DFT results

low-cristobalite SiO2(101) (single-silanol coverage: 4.9 nm⁻²), band of the bend of OH bonded to Hf and Si (mixed with the Si-O stretch of OH bonded to Si; bend of OH bonded to Si; 2 modes per cell) at the reacting site before the step Hf-O-H* + Hf(NMe2)4 → Hf-O-Hf(NMe2)3* + HNMe2 (earlier: HfCl4 binds at O-H and loses Cl as HCl, then H2O replaces the grafted group's Cl with OH, releasing HCl (three times)), 1.6 nm² per periodic cell by DFT-PBEsol (remark: not checked against measurements) -> infrared intensity (per cell, field normal to the surface) 210 km/mol
OH-terminated 4H-SiC(0001) (one OH per surface Si atom), band of the O-H stretch of hydrogen-bonded OH bonded to Si (9 modes per cell) at the reacting site before the step O-H* + MoO2Cl2 → O-MoO2Cl* + HCl, 1.0 nm² per periodic cell by rev-vdW-DF2 (remark: not checked against measurements; an idealized termination) -> infrared intensity (per cell, field normal to the surface) 89 km/mol
pristine Mo(110), band of the bend of CH bonded to two C and two Mo (mixed with the bend of CH bonded to two C and Mo; the 4th highest in wavenumber of 5 such; 2 modes per cell) at the reacting site after the step C5H5* → C5H4* + H* (earlier: Cp is adsorbed alone), 1.1 nm² per periodic cell by rev-vdW-DF2 (remark: not checked against measurements; the product may have lower forms) -> infrared intensity (per cell, field normal to the surface) 0.7 km/mol
hydrogen-terminated silicon (100)-(2×1) with one hydrogen atom at each end of every dimer, band of the Ir-Si stretch of Si bonded to Ir and three Si (mixed with the motion of the slab's own bonds; one mode per cell) at the reacting site after the step Si-H* + Ir(acac)3 → Si-Ir(acac)2* + Hacac, 1.2 nm² per periodic cell by rev-vdW-DF2 (remark: not checked against measurements; the product may have lower forms; less sure, as it couples to atoms that were held) -> infrared intensity (per cell, field normal to the surface) 20 km/mol
bare Ir(111), band of the symmetric Si-C stretch of CH3 bonded to Si (one mode per cell) at the reacting site after the step SiMe3* → SiMe2* + Me* (earlier: SiMe3(NMe2) dissociates at its bond to NMe2), 1.0 nm² cell by r²SCAN+rVV10 (remark: not checked against measurements; the product may have lower forms) -> infrared intensity (per cell, field normal to the surface) 14 km/mol
β-Si3N4(0001) with 6.0 NH2 and 6.0 NH per nm², band of the symmetric N-H stretch of weakly hydrogen-bonded NH2 bonded to Si (2 modes per cell) at the reacting site after the step N-H* + Mo(NtBu)2(NMe2)2 → N-Mo(NtBu)2(NMe2)* + HNMe2, 1.5 nm² cell by rev-vdW-DF2 (remark: not checked against measurements; the product may have lower forms) -> infrared intensity (per cell, field normal to the surface) 20 km/mol
hydroxylated monoclinic HfO2(-111) slab carrying 2.3 bridging and 2.3 terminal OH groups per square nanometer, band of the skeletal bend at CH bonded to two C and Ru (mixed with the antisymmetric Ru-C stretch of CH bonded to two C and Ru; 2 modes per cell) at the reacting site after the step O-H* + RuCp2 → O-Ru(C5H5)* + CpH, 1.3 nm² per periodic cell by DFT-PBEsol (remark: not checked against measurements; the product may have lower forms) -> infrared intensity (per cell, field normal to the surface) 18 km/mol
bare Ru(0001), band of the skeletal bend at N bonded to two C and two Ru (mixed with the antisymmetric Ru-N stretch of N bonded to two C and two Ru; the 2nd highest in wavenumber of 3 such; one mode per cell) at the reacting site before the step NMe2* → MeN=CH2* + H* (earlier: NMe2 is adsorbed alone), 1.0 nm² cell by rev-vdW-DF2 (remark: not checked against measurements) -> infrared intensity (per cell, field normal to the surface) 0.0 km/mol
pristine W(110), band of the C-H stretch of CH bonded to two C and W (mixed with the C-H stretch of CH bonded to two C and two W; the 3rd highest in wavenumber of 3 such; one mode per cell) at the reacting site after the step aniline → NHPh* + H* (aniline dissociates at a bond to H), 1.1 nm² per periodic cell by r²SCAN+rVV10 (remark: not checked against measurements; the product may have lower forms) -> infrared intensity (per cell, field normal to the surface) 0.1 km/mol
amorphous InGaZnO4 surface carrying 6.9 × 10¹⁴ OH/cm², band of the antisymmetric deformation of CH3 bonded to Al (4 modes per cell) at the reacting site after the step O-H* + AlMe3 → O-AlMe2* + CH4, 1.2 nm² per periodic cell by DFT-PBEsol (remark: not checked against measurements; one small patch, and a learned potential made the glass; the product may have lower forms; rough, from few k-points) -> infrared intensity (per cell, summed over both in-plane directions) 9.3 km/mol
pristine Pt(111), band of the Mo-O stretch of O bonded to Mo (one mode per cell) at the reacting site after the step MoO2Cl2 → MoOCl2* + O*, 1.1 nm² per periodic cell by rev-vdW-DF2 (remark: not checked against measurements; the product may have lower forms) -> infrared intensity (per cell, field normal to the surface) 18 km/mol
bare Rh(111), band of the Rh-F stretch of F bonded to Mo and Rh (mixed with the skeletal bend at Mo bonded to five F and three Rh; 2 modes per cell) at the reacting site after the step MoF6 → MoF5* + F*, 1.0 nm² cell by DFT-PBEsol (remark: not checked against measurements; the product may have lower forms) -> infrared intensity (per cell, field normal to the surface) 6.5 km/mol
Ge(100)-2×1 saturated with one OH and one H per dimer (OH groups aligned on one side of the row), band of the C-H stretch of CH2 bonded to C and N (the higher in wavenumber of 2 such; one mode per cell) at the reacting site after the step O-H* + Hf(NEtMe)4 → O-Hf(NEtMe)3* + HNEtMe, 1.3 nm² per periodic cell by r²SCAN+rVV10 (remark: not checked against measurements; the product may have lower forms) -> infrared intensity (per cell, field normal to the surface) 2.4 km/mol